- baddeleyite-type TiO2, fully relaxed, space group P21/c: r2SCAN+rVV10 (remark: not checked against measurements; the baddeleyite-type cell is probably only metastable; the baddeleyite-type cell's phonons weren't tested) average Ti bond length 1.991 Å, CN_eff(Ti) 6.5
- anatase cell of 16 TiO₂ units with strontium replacing 1 of the titanium atoms and 2 H in the interstices, lowest-energy configuration found, zero stress, space group C2: r2SCAN+rVV10 (remark: not checked against measurements) average Ti bond length 1.940 Å, minimum bond length around Ti 1.795 Å, CN_eff(Ti) 5.7, greatest distance of any Ti atom from its ideal site 0.22 Å, average Sr bond length 2.388 Å, minimum bond length around Sr 2.375 Å
- rutile-type TiO₂ with 1 Si substituted for Ti per 8 formula units, coherently strained (110) film, biaxial ε_∥ = 0%, C2/m symmetry: r2SCAN+rVV10 (remark: not checked against measurements; for one orientation of the dopants) average Ti bond length 1.944 Å, minimum bond length around Ti 1.873 Å, CN_eff(Ti) 5.8, greatest distance of any Ti atom from its ideal site 0.15 Å, average Si bond length 1.807 Å, minimum bond length around Si 1.780 Å
- anatase TiO2 with 2 Gd for Ti and 1 O vacancy in 12 formula units, lowest arrangement found, stress-free, space group P1: r2SCAN+rVV10 (remark: not checked against measurements; the anatase cell is partly reconstructed) average Ti bond length 1.915 Å, minimum bond length around Ti 1.798 Å, CN_eff(Ti) 5.1, greatest distance of any Ti atom from its ideal site 0.67 Å, average Gd bond length 2.321 Å, minimum bond length around Gd 2.192 Å
- anatase TiO2 with 1 Bi for Ti and 1 F for O in 8 formula units, lowest arrangement found, stress-free, space group Cm: r2SCAN+rVV10 (remark: not checked against measurements; functionals give different space groups) average Ti bond length 1.938 Å, minimum bond length around Ti 1.846 Å, CN_eff(Ti) 5.8, greatest distance of any Ti atom from its ideal site 0.31 Å, average Bi bond length 2.295 Å, minimum bond length around Bi 2.194 Å
- rutile-structured TiO₂ with 1 calcium substituted for titanium and 1 missing oxygen atom per 16 formula units, lowest arrangement found, stress-free, space group Fmm2: r2SCAN+rVV10 (remark: not checked against measurements; the rutile cell can't hold a distortion that may lower it) average Ti bond length 1.935 Å, minimum bond length around Ti 1.785 Å, CN_eff(Ti) 5.5, greatest distance of any Ti atom from its ideal site 0.31 Å, average Ca bond length 2.231 Å, minimum bond length around Ca 2.221 Å
- TiO₂ in the rutile structure with In on 2 of the Ti sites and F on 2 of the O sites in 8 formula units, lowest arrangement found, stress-free, space group Amm2: r2SCAN+rVV10 (remark: not checked against measurements) average Ti bond length 1.931 Å, minimum bond length around Ti 1.822 Å, CN_eff(Ti) 5.5, greatest distance of any Ti atom from its ideal site 0.28 Å, average In bond length 2.144 Å, minimum bond length around In 2.133 Å
- anatase TiO₂ with 2 N_O + 1 O vacancy per 8 f.u., stress-free C2/m cell, most stable atomic arrangement found: r2SCAN+rVV10 (remark: not checked against measurements) average Ti bond length 1.926 Å, CN_eff(Ti) 5.3
- anatase TiO2 with 1 Ce for Ti in 8 formula units, stress-free, space group Cmm2: r2SCAN+rVV10 (remark: not checked against measurements; functionals give different space groups) average Ti bond length 1.940 Å, minimum bond length around Ti 1.814 Å, CN_eff(Ti) 5.7, greatest distance of any Ti atom from its ideal site 0.29 Å, average Ce bond length 2.206 Å, minimum bond length around Ce 2.148 Å
- rutile TiO₂ with 4 Ti replaced by Al and 2 oxygen vacancies in a supercell of 8 formula units, lowest-energy configuration found, zero stress, space group P1: r2SCAN+rVV10 (remark: not checked against measurements; the rutile cell is probably only metastable) average Ti bond length 1.926 Å, minimum bond length around Ti 1.758 Å, CN_eff(Ti) 5.4, greatest distance of any Ti atom from its ideal site 0.28 Å, average Al bond length 1.834 Å, minimum bond length around Al 1.752 Å
- α-PbO₂-type (TiO₂)_16 cell with Y occupying 1 and Ta occupying 1 of the Ti positions, lowest-energy configuration found, zero stress, space group P1: r2SCAN+rVV10 (remark: not checked against measurements; the α-PbO2-type cell's phonons weren't tested) average Ti bond length 1.940 Å, CN_eff(Ti) 5.4, average Ta bond length 1.980 Å, CN_eff(Ta) 5.7, average Y bond length 2.200 Å, CN_eff(Y) 5.8
- rutile modification of TiO₂, (111) film at 50% of the full misfit strain on IrO₂, space group C2/m: r2SCAN+rVV10 (remark: not checked against measurements; its symmetry isn't settled) average Ti bond length 1.950 Å, minimum bond length around Ti 1.893 Å, CN_eff(Ti) 5.9, greatest distance of any Ti atom from its ideal site 0.10 Å, greatest distance of any O atom from its ideal site 0.01 Å